Calculated properties

* lithium niobite (LiNbO2), (0001) plane strained biaxially by +3%: PBEsol (remark: doubtful) average electron effective mass 0.68 m0